crystal & space group & system & method & remark & result \\
\hline
CoRh & Pnma & - & OFR2 & - & magnetic moment per atom 1.21 Bohr magnetons per atom \\
KLaZrSnO$_6$ & I$\bar{4}$ & biaxially strained by +2% in the (110) plane, cell otherwise fixed & r²SCAN & - & hole conductivity effective mass (directional harmonic mean) 1.744 m_0; elastic strain energy 12.91 meV per atom; ⟨σ$_∥$⟩ (tension positive) 7.520 GPa \\
V$_8$Ta & I4/mmm & - & MACE-MPA-0 (machine-learned potential) & - & elastic tensor component C$_{44}$ 14.19 GPa; Poisson's ratio (Voigt–Reuss–Hill average) 0.421; polycrystalline longitudinal sound velocity 5.149 km/s; polycrystalline transverse sound velocity 1.900 km/s; θ$_D$ from the mean sound velocity 266.9 K \\
Gd$_6$As$_2$P$_3$Te & C2/m & - & MACE-MPA-0 (machine-learned potential) & - & G$_{Hill}$ 50.95 GPa; E$_{VRH}$ 124.8 GPa; Poisson's ratio (Voigt–Reuss–Hill average) 0.225; polycrystalline longitudinal sound velocity 4.470 km/s; polycrystalline transverse sound velocity 2.664 km/s; θ$_D$ from the mean sound velocity 299.0 K \\
ScTa$_5$ & C2/m & - & HSE06 & - & formation energy 0.13 eV atom⁻¹ \\
Ti$_2$NbAl & P4/mmm & in the unit cell of Ti$_2$MoAl & MACE-MPA-0 (machine-learned potential) & - & G$_{Hill}$ 35.90 GPa; E$_{VRH}$ 99.73 GPa; elastic tensor component C$_{11}$ 163.1 GPa; elastic tensor component C$_{12}$ 156.2 GPa; elastic tensor component C$_{13}$ 118.3 GPa; elastic tensor component C$_{33}$ 242.9 GPa \\
Cs2NbO3F & I4mm & - & r²SCAN & - & atomic volume 18.5 Å^3/atom \\
Sc4AsTe4 & I4/m & - & revTPSS & - & near-Fermi-level density of states (DOS, window half-width ≈ 0.2 eV) 0.385 states/eV per atom \\
K$_5$AgO$_2$Se & P4/mmm & - & HSE06 & - & atomic volume 28.7 Å^3/atom \\
TiNb$_2$Si$_2$C$_5$ & P3m1 & - & vdW-DF2 & - & formation energy -0.11 eV atom⁻¹ \\
Cs$_2$Rb$_2$KCuSb$_2$ & R$\bar{3}$m & biaxially strained by +2% in the (10$\bar{1}$0) plane & HSE06 & - & strain perpendicular to the (10$\bar{1}$0) plane -1.518 % \\
HfPdMn & I4mm & - & PBEsol & not the ground state & bulk elastic modulus 146 GPa \\
Pb$_2$Sn$_2$SSe$_3$ & P4mm & - & r²SCAN & doubtful: the gap is so narrow that the bands may be inverted & CBM effective mass 0.28 m_0 \\
Sr$_2$PtAl & R3m & biaxially strained by -1.2% in the (0001) plane & PBEsol & - & atomic volume 32.5 Å^3/atom \\
La3LuBiSb3 & Amm2 & +1.5% biaxial strain in the (001) plane & BEEF-vdW & - & near-Fermi-level density of states (DOS, window half-width ≈ 0.2 eV) 0.118 states/eV per atom \\
Ba$_2$Ag$_2$Pd$_2$Sb$_3$ & I$\bar{4}$m2 & - & PBEsol+DMFT & - & largest persistent d-electron local moment in the paramagnet 0.006 μB; instantaneous d-shell moment (maximum over sites) 0.598 μB; QP mass enhancement 1.005 \\